Computed values

Crystal  Space group  Functional  Absorptive part of the interband relative permittivity at 0.5 eV  Absorptive part of the interband relative permittivity at 0.75 eV  Absorptive part of the interband relative permittivity at 1 eV  Absorptive part of the interband relative permittivity at 1.25 eV  Absorptive part of the interband relative permittivity at 1.5 eV  Absorptive part of the interband relative permittivity at 2 eV
tetragonal HfPt4Cu3  I4/mmm  r2SCAN  54  76  47  30  23  22